Formula, Space group, Method, Elastic constant C33 [GPa], Elastic constant C44 [GPa], Energy of mixing from La4PSe3 and La4PS3 in the I4/mmm structure [meV/atom], Poisson's ratio (Hill average), Longitudinal speed of sound in a polycrystal [km/s], Transverse speed of sound in a polycrystal [km/s]
La4 P1 S1 Se2, I4/mmm, r2SCAN meta-GGA, 179.0, 26.10, 12.39, 0.268, 4.760, 2.681